First-principles data

Calculations on a bilayer of H-MoSeTe (Se-Mo-Te from the bottom) with its upper layer shifted 5/6 of the cell's long diagonal from AbA AcA stacking (sites lettered from the bottom, anions in capitals, AbA BaB is at 1/3) with r2SCAN+rVV10 (remark: not checked against measurements) yield a relative stacking energy (AbA BaB set to zero) of 58.06 meV per unit cell, a distance from the top atomic plane of the lower layer to the bottom atomic plane of the upper layer of 3.775 Å and an electrostatic potential difference (vacuum above minus vacuum below) of 1438.5 mV.